First-principles data

Within r2SCAN, an O atom (bonded to 4 Zn; 3.18 Å from the defect) at an O vacancy holding one H (charge +1; as H on metal; the missing O was bonded to 4 Zn; nearest metals Zn at 2.0 Å, Zn at 2.0 Å, Zn at 2.0 Å, Zn at 3.0 Å and Zn at 3.4 Å) in amorphous In-Ga-Zn-O (In:Ga:Zn = 1:1:4) (remark: such values missed their lab check; a learned potential made the glass) is found to have a ¹⁷O quadrupole coupling constant (C_Q) of -1.83 MHz and a η (EFG) of 0.51.
Within HSE06 on r2SCAN geometries, an H atom (neighbours Zn at 1.62 Å (which has 2 O); nearest O at 2.93 and 2.94 Å; H at 1.80 Å) with the most spin in its sphere at an O vacancy holding two H (charge +1; as two H on metals; the missing O was bonded to 1 Ga and 2 Zn; nearest metals Zn at 1.7 Å, Zn at 2.6 Å, Ga at 3.5 Å, Zn at 3.5 Å and Zn at 3.5 Å) in InGaZnO4 in the amorphous phase (remark: a learned potential made the glass; this form is never the stable one in HSE06) is found to have a s-channel spin population in the atom's projector augmented-wave sphere of 0.198 electrons.
A Zn atom (bonded to 5 O; 2.61 Å from the defect) at interstitial H (charge -1; as a hydroxyl; nearest metals In at 2.5 Å, In at 2.6 Å, Zn at 2.6 Å, Zn at 2.8 Å and In at 2.9 Å) in amorphous In-Ga-Zn-O (In:Ga:Zn = 1:1:2) was studied in r2SCAN (remark: such values missed their lab check; a learned potential made the glass; metals trap two of the electrons, and in HSE06 such forms are almost never as stable as charge +1), where its zinc-67 quadrupolar coupling C_Q equals 14.6 MHz and its η (EFG) equals 0.69.
the first intermediate in the aqueous cleavage of the Si-O bond of Si(OH)F2-OSi(OH)3 (a cluster model of SiO2) by HF with H3O⁺ (3 further explicit waters, etchant at 1 mol/L, its parts already together, associative path; at this point: adduct) was studied in ωB97M-V/SMD//B3LYP-D4, where its Wiberg bond index (WBI) for the Si-O bond to the departing group equals 0.67, its IAO-derived charge of the silicon center equals 2.02 e and its IAO-derived partial atomic charge on the O being displaced equals -1.02 e.
Within B2GP-PLYP-D3(BJ)//ωB97X-D3(BJ), the gas-phase dissociative electron attachment e⁻ + BBr3(py) → BBr2(py) + Br⁻ (py: pyridine) (remark: not checked against measurements; spin-contaminated) is found to have a 0 K thermochemical threshold energy of -0.12 eV.
the O-transfer channel of the gas-phase OsO4 + CO reaction leading to OsO3 + CO2 was studied in transition-state theory with Eckart tunneling on PW6B95-D3(BJ)//ωB97X-D3(BJ) (remark: the same calculation in ωB97M-V missed its lab check on rates; spin-contaminated), where its log10 k at 100 °C (high-pressure limit, k in cm³ molecule⁻¹ s⁻¹) equals -33.4, its log10 k at 200 °C (high-pressure limit, k in cm³ molecule⁻¹ s⁻¹) equals -29.0, its log10 k at 300 °C (high-pressure limit, k in cm³ molecule⁻¹ s⁻¹) equals -26.0 and its log10 k at 400 °C (high-pressure limit, k in cm³ molecule⁻¹ s⁻¹) equals -23.9.
Within rev-vdW-DF2, an adlayer of Al(CH3) on Mo(110) (1.12 nm² cell) is found to have a work function at a coverage of 0.9 per nm² of 4.76 eV, an average net Bader charge on each adsorbate at 0.9 nm^-2 of 0.49 e, a work function at a coverage of 3.6 per nm² of 4.73 eV, an average net Bader charge on each adsorbate at 3.6 nm^-2 of 0.48 e, a work function at a coverage of 7.1 per nm² of 4.71 eV and an average net Bader charge on each adsorbate at 7.1 nm^-2 of 0.45 e.
tetragonal (P42/nmc) Hf0.5Zr0.5O2 with Sc on 6.25% of the cation sites and compensating vacancies on 1.56% of the O sites (clamped to the polar phase's (001) plane at 0% biaxial strain, in its own lowest orientation, one quasi-random Hf15Zr15Sc2O63 cell) was studied in r2SCAN+rVV10 (remark: not checked against measurements), where its ε_∞ (mean) equals 4.88.